DFT results

HISS predicts that the (001) surface of VW4Si10 (Fmmm) (11.3 Å film) has an electronic DOS in a window of about ±0.2 eV centered on the Fermi energy of 0.310 states/eV per atom.